Compound & Symmetry & Case & Functional & Lowest ω$_{opt}$(Γ) (< 0 if imaginary) [cm⁻¹] \\
\hline
CdSnAsSb & R3m & +1.5% uniaxial strain along [0001] & DFT (PBEsol) & 36.55 \\
ordered In$_{0.5}$Ga$_{2.5}$BSb$_4$ & #160 & -1% strain applied along the [11-20] axis & MACE-MPA-0+D3(BJ) (machine-learned potential) & 20.34 \\
Zn$_2$BeMnO$_4$ & #121 & - & DFT (PBEsol) & 133.6 \\
Pd$_4$HfLu$_3$ & #8 & -0.8% strain applied along the [001] axis & r2SCAN meta-GGA & 30.51 \\